r2SCAN meta-GGA predicts that Zn5OS4 (space group Cmc2_1, No. 36) has a density of 4.33 g cm⁻³, a ΔE vs. competing phases of 44 meV atom⁻¹ and a cohesive energy of 3.27 eV per atom.

r2SCAN+rVV10 predicts that NaBaBiB2O6 (space group P-1, No. 2) has a density of 5.41 g cm⁻³, a ΔE vs. competing phases of 47 meV atom⁻¹ and a cohesive energy of 5.62 eV per atom.